Simulation summary

1. Zr2TaVNb12 (space group Imm2): hybrid DFT (HSE06) (remark: doubtful: it includes the strain energy of another functional's geometry) E_mix (ref. ZrTaNb₆ and ZrVNb₆, both Amm2) -1.446 meV per atom